With DFT-r2SCAN, we obtain for Mn2CrSe3 (space group P63/mcm) an enthalpy of formation of -0.81 eV atom⁻¹. With DFT-PBE, we obtain for PrPtSi (space group P6$_{3}$/mmc) an enthalpy of formation of -1.08 eV atom⁻¹. Calculations on Cs$_{4}$Ag$_{2}$F$_{13}$ (space group Cmmm) with DFT-r2SCAN yield an enthalpy of formation of -1.91 eV atom⁻¹. With DFT-PBE, we obtain for KGdS$_{2}$ (space group R-3m) an enthalpy of formation of -1.90 eV atom⁻¹. Calculations on K$_{2}$Cu$_{2}$TiS$_{4}$ (space group P4$_{2}$/mcm) with r²SCAN+rVV10 yield an enthalpy of formation of -1.24 eV atom⁻¹. Calculations on Cs$_{2}$HfF$_{6}$ (space group Fm-3m) with DFT-HSE06 yield an enthalpy of formation of -3.56 eV atom⁻¹. With DFT-r2SCAN, we obtain for Mn$_{2}$Co$_{2}$As$_{2}$N (space group I4/mmm) an enthalpy of formation of -0.20 eV atom⁻¹. Calculations on K$_{5}$Th$_{2}$F$_{13}$ (space group Amm2) with DFT-r2SCAN yield an enthalpy of formation of -3.78 eV atom⁻¹. With DFT-r2SCAN, we obtain for CsSrF$_{3}$ (space group R-3c) an enthalpy of formation of -3.67 eV atom⁻¹. With r²SCAN+rVV10, we obtain for SrIBr (space group P-62m) an enthalpy of formation of -2.20 eV atom⁻¹. Calculations on LiIrF6 (space group R-3) with DFT-PBE yield an enthalpy of formation of -1.91 eV atom⁻¹. With DFT-r2SCAN, we obtain for LiTlCoS$_{2}$ (space group P2$_{1}$/c) an enthalpy of formation of -0.76 eV atom⁻¹. With r²SCAN+rVV10, we obtain for MnOCl (space group Pmmn) an enthalpy of formation of -1.79 eV atom⁻¹. With DFT-r2SCAN, we obtain for CaU2WO10 (space group P1) an enthalpy of formation of -2.99 eV atom⁻¹. Calculations on Li$_{2}$SrRu$_{2}$O$_{7}$ (space group I4/mmm) with DFT-r2SCAN yield an enthalpy of formation of -1.78 eV atom⁻¹. With DFT-PBE, we obtain for YNi$_{4}$As$_{2}$ (space group P4$_{2}$/mnm) an enthalpy of formation of -0.63 eV atom⁻¹. With r²SCAN+rVV10, we obtain for Nd(OH)$_{3}$·2H$_{2}$O (space group Pnma) an enthalpy of formation of -1.62 eV atom⁻¹. With DFT-r2SCAN, we obtain for La$_{3}$Mg$_{2}$SbO$_{9}$ (space group P-3c1) an enthalpy of formation of -3.10 eV atom⁻¹. Calculations on CaBi$_{2}$ (space group Cmcm) with r²SCAN+rVV10 yield an enthalpy of formation of -0.64 eV atom⁻¹. With DFT-PBE, we obtain for HoIr$_{2}$ (space group Fd-3m) an enthalpy of formation of -0.81 eV atom⁻¹. Calculations on HfVCrAl (space group F-43m) with r²SCAN+rVV10 yield an enthalpy of formation of -0.30 eV atom⁻¹. With DFT-HSE06, we obtain for AgInTe$_{2}$ (space group P-4m2) an enthalpy of formation of -0.41 eV atom⁻¹. When AgInTe2 (I-42d) is measured, the formation enthalpy is -123 kJ/mol, or -0.3187 eV/atom. With DFT-r2SCAN, we obtain for CuNiGa$_{4}$S$_{8}$ (space group P1) an enthalpy of formation of -0.67 eV atom⁻¹. With r²SCAN+rVV10, we obtain for Zr3N3ICl3 (space group P-1) an enthalpy of formation of -1.94 eV atom⁻¹. With DFT-r2SCAN, we obtain for CrVO4-type VPO4 (space group Cmcm) an enthalpy of formation of -2.55 eV atom⁻¹. Calculations on SiO$_{2}$ (space group P6$_{3}$/mmc) (spin polarisation off) with r²SCAN+U yield an enthalpy of formation of -3.05 eV atom⁻¹. Experimentally, SiO2 (alpha quartz, P3121) has a formation enthalpy of -910.94 kJ/mol. With DFT-r2SCAN, we obtain for ordered BaMnSb$_{0.5}$As$_{1.5}$ (space group Imm2) an enthalpy of formation of -0.96 eV atom⁻¹. Calculations on Be2MnI6 (space group Ibam) with r²SCAN+U+rVV10 yield an enthalpy of formation of -0.67 eV atom⁻¹. With DFT-r2SCAN, we obtain for Ta$_{2}$VSn (space group P4$_{2}$/mmc) an enthalpy of formation of -0.05 eV atom⁻¹. With DFT-r2SCAN, we obtain for HfMnSb (space group P6$_{3}$/mmc) an enthalpy of formation of -0.28 eV atom⁻¹. With DFT-r2SCAN, we obtain for Hf$_{5}$Zr$_{4}$C (space group P-3m1) an enthalpy of formation of -0.17 eV atom⁻¹. With r²SCAN+rVV10, we obtain for ordered Zr$_{3}$N$_{3}$I$_{1.5}$Cl$_{2.5}$ (space group P1) an enthalpy of formation of -1.87 eV atom⁻¹.